Ru (P6_3/mmc, No. 194), freestanding 0.86-nm-diameter nanowire oriented along the [10-10] direction, 20 atoms per repeat by RPBE on rescaled r2SCAN geometries (remark: functionals differ widely on its moments) => largest atomic magnetic moment 0.57 μB, lowest atomic magnetic moment (negative if opposed to the largest) 0.03 μB, net sum of the atomic magnetic moments (per 20-atom cell) 3.84 μB
Ir (Fm-3m, No. 225), freestanding 0.81-nm-diameter nanowire oriented along the [111] direction, 24 atoms per repeat by RPBE on rescaled r2SCAN geometries (remark: functionals differ widely on its moments) => largest atomic magnetic moment 0.21 μB, lowest atomic magnetic moment (negative if opposed to the largest) -0.20 μB, net sum of the atomic magnetic moments (per 24-atom cell) 0.03 μB
IrAl (Pm-3m, No. 221), freestanding 0.96-nm-diameter nanowire oriented along the [111] direction, 28 atoms per repeat, as Al14Ir14 by RPBE on rescaled r2SCAN geometries (remark: functionals differ widely on its moments) => largest atomic magnetic moment 0.00 μB
NbAs (I4_1md, No. 109), free-standing (001) slab, 0.59 nm thick,, 4 atomic layers, unlike faces with the top one Nb-terminated, with 8.3 F atoms/nm² adsorbed in an ordered layer on the top face by PBEsol on rescaled r2SCAN geometries (remark: functionals differ widely on its moments) => largest atomic magnetic moment 0.00 μB
RhSi (Pnma, No. 62), freestanding 0.75-nm-diameter nanowire oriented along the [010] direction, 10 atoms per repeat, as Rh5Si5 by PBEsol on rescaled r2SCAN geometries (remark: functionals differ widely on its moments; its moments gain little, and may vanish with more k-points) => largest atomic magnetic moment 0.00 μB
Cu (Fm-3m, No. 225), brittle cleavage along a (111) sheet of Mn solutes occupying Cu lattice sites, 4.52 Mn per nm² or 1 per 4 primitive cells of the plane, neutral cell, cut between atomic planes 2.06 Å apart by DFT-r2SCAN => largest atomic magnetic moment (at a rigid opening of 2.2 Å) 3.95 μB, largest atomic magnetic moment (rigidly separated, far apart) 3.95 μB
CoSi (P213), free-standing 1.1 nm thick (100) film, 20 atomic layers, both faces Co/Si-terminated and cut 0.87 Å above the next Co/Si layer, with 5.2 H atoms/nm² adsorbed in an ordered layer on the top face by PBEsol on rescaled r2SCAN geometries (remark: functionals differ widely on its moments) => largest atomic magnetic moment 0.50 μB, lowest atomic magnetic moment (negative if opposed to the largest) -0.04 μB, net sum of the atomic magnetic moments (per 21-atom cell) 0.42 μB
Ge (Fd-3m, No. 227), cleavage fracture along a (111) sheet of H_i defects, 3.58 H per nm² or 1 per 2 primitive cells of the plane, neutral cell, cut between atomic planes 2.46 Å apart by DFT-r2SCAN => largest atomic magnetic moment (at a rigid opening of 0.25 Å) 0.15 μB, largest atomic magnetic moment (at a rigid opening of 0.45 Å) 0.19 μB, largest atomic magnetic moment (at a rigid opening of 0.65 Å) 0.21 μB, largest atomic magnetic moment (at a rigid opening of 0.9 Å) 0.23 μB, largest atomic magnetic moment (at a rigid opening of 1.4 Å) 0.24 μB, largest atomic magnetic moment (at a rigid opening of 2.2 Å) 0.25 μB
TiN (Fm-3m, No. 225), freestanding 0.79-nm-diameter nanowire oriented along the [111] direction, 38 atoms per repeat, as Ti19N19 by PBEsol on rescaled r2SCAN geometries => largest atomic magnetic moment 0.34 μB, lowest atomic magnetic moment (negative if opposed to the largest) -0.01 μB, net sum of the atomic magnetic moments (per 38-atom cell) 3.96 μB
Os (P6_3/mmc, No. 194), freestanding 0.73-nm-diameter nanowire oriented along the [0001] direction, 13 atoms per repeat by RPBE on rescaled r2SCAN geometries (remark: functionals differ widely on its moments) => largest atomic magnetic moment 0.06 μB, lowest atomic magnetic moment (negative if opposed to the largest) -0.01 μB, net sum of the atomic magnetic moments (per 13-atom cell) 0.23 μB
TiAl (P4/mmm, No. 123), freestanding 0.85-nm-diameter nanowire oriented along the [100] direction, indices of the four-atom cell, 14 atoms per repeat, as Al7Ti7 by DFT-r2SCAN (remark: magnetic here, unlike the bulk, perhaps spuriously) => largest atomic magnetic moment 1.46 μB, lowest atomic magnetic moment (negative if opposed to the largest) -0.53 μB, net sum of the atomic magnetic moments (per 14-atom cell) 5.15 μB
Rh (Fm-3m, No. 225), freestanding 0.96-nm-diameter nanowire oriented along the [110] direction, 14 atoms per repeat by PBEsol on rescaled r2SCAN geometries (remark: functionals differ widely on its moments) => largest atomic magnetic moment 0.30 μB, lowest atomic magnetic moment (negative if opposed to the largest) 0.03 μB, net sum of the atomic magnetic moments (per 14-atom cell) 2.80 μB
MoSi2 (I4/mmm), free-standing 1.06 nm diameter [100] nanowire, 21 atoms per repeat, as Mo7Si14 by RPBE on rescaled r2SCAN geometries (remark: functionals differ widely on its moments; its moments gain little, and may vanish with more k-points) => largest atomic magnetic moment 0.09 μB, lowest atomic magnetic moment (negative if opposed to the largest) 0.00 μB, net sum of the atomic magnetic moments (per 21-atom cell) 0.11 μB
NbP (I41md), free-standing 1.17 nm thick (100) film, 7 atomic layers by RPBE on rescaled r2SCAN geometries (remark: functionals differ widely on its moments) => largest atomic magnetic moment 0.32 μB, lowest atomic magnetic moment (negative if opposed to the largest) -0.04 μB, net sum of the atomic magnetic moments (per 28-atom cell) 0.56 μB
Co (P6_3/mmc, No. 194), freestanding 1.05-nm-diameter nanowire oriented along the [0001] direction, 33 atoms per repeat by r2SCAN on rescaled PBEsol geometries (remark: a lower magnetic state may have been missed) => largest atomic magnetic moment 2.19 μB, lowest atomic magnetic moment (negative if opposed to the largest) 1.76 μB, net sum of the atomic magnetic moments (per 33-atom cell) 62.73 μB
CoSi2 (Fm-3m, No. 225), freestanding 0.46-nm-diameter nanowire oriented along the [110] direction, 5 atoms per repeat, as Co2Si3 by RPBE on rescaled r2SCAN geometries (remark: functionals differ widely on its moments) => largest atomic magnetic moment 0.33 μB, lowest atomic magnetic moment (negative if opposed to the largest) -0.09 μB, net sum of the atomic magnetic moments (per 5-atom cell) 0.23 μB
CoAl (Pm-3m, No. 221), freestanding 1.06-nm-diameter nanowire oriented along the [111] direction, 38 atoms per repeat, as Al19Co19 by r2SCAN on rescaled PBEsol geometries => largest atomic magnetic moment 1.28 μB, lowest atomic magnetic moment (negative if opposed to the largest) -0.16 μB, net sum of the atomic magnetic moments (per 38-atom cell) 12.68 μB
MoP (P-6m2, No. 187), freestanding 0.95-nm-diameter nanowire oriented along the [2-1-10] direction, 16 atoms per repeat, as Mo8P8 by PBEsol on rescaled r2SCAN geometries => largest atomic magnetic moment 0.55 μB, lowest atomic magnetic moment (negative if opposed to the largest) -0.02 μB, net sum of the atomic magnetic moments (per 16-atom cell) 0.78 μB
RuAl (Pm-3m, No. 221), freestanding 0.98-nm-diameter nanowire oriented along the [110] direction, 24 atoms per repeat, as Al12Ru12 by DFT-r2SCAN (remark: magnetic here, unlike the bulk, perhaps spuriously) => largest atomic magnetic moment 1.12 μB, lowest atomic magnetic moment (negative if opposed to the largest) -0.02 μB, net sum of the atomic magnetic moments (per 24-atom cell) 6.34 μB
Ru2Si (Pnma, No. 62), freestanding 0.45-nm-diameter nanowire oriented along the [010] direction, 5 atoms per repeat, as Ru3Si2 by DFT-r2SCAN (remark: magnetic here, unlike the bulk, perhaps spuriously; a lower magnetic state may have been missed) => largest atomic magnetic moment 1.21 μB, lowest atomic magnetic moment (negative if opposed to the largest) -0.07 μB, net sum of the atomic magnetic moments (per 5-atom cell) 1.45 μB
Mo (Im-3m, No. 229), free-standing (100) slab, 1.1 nm thick,, 7 atomic layers by DFT-r2SCAN (remark: magnetic here, unlike the bulk, perhaps spuriously; functionals differ widely on its moments) => largest atomic magnetic moment 0.55 μB, lowest atomic magnetic moment (negative if opposed to the largest) -0.18 μB, net sum of the atomic magnetic moments (per 7-atom cell) 0.95 μB
TaN (P-6m2, No. 187), freestanding 0.75-nm-diameter nanowire oriented along the [2-1-10] direction, 12 atoms per repeat, as Ta6N6 by PBEsol on rescaled r2SCAN geometries (remark: functionals differ widely on its moments) => largest atomic magnetic moment 0.36 μB, lowest atomic magnetic moment (negative if opposed to the largest) -0.02 μB, net sum of the atomic magnetic moments (per 12-atom cell) 0.50 μB
Fe (Im-3m, No. 229), mode I cleavage on (110), cut between atomic planes 1.97 Å apart by DFT-PBEsol => largest atomic magnetic moment (at a rigid opening of 1.4 Å) 2.44 μB, largest atomic magnetic moment (at a rigid opening of 1.9 Å) 2.45 μB, largest atomic magnetic moment (at a rigid opening of 2.6 Å) 2.45 μB, largest atomic magnetic moment (at a rigid opening of 3.6 Å) 2.44 μB, largest atomic magnetic moment (rigidly separated, far apart) 2.43 μB
WSi2 (I4/mmm, No. 139), free-standing (110) slab, 0.23 nm thick,, 1 atomic layer by DFT-r2SCAN (remark: magnetic here, unlike the bulk, perhaps spuriously) => largest atomic magnetic moment 1.51 μB, lowest atomic magnetic moment (negative if opposed to the largest) -0.05 μB, net sum of the atomic magnetic moments (per 3-atom cell) 1.41 μB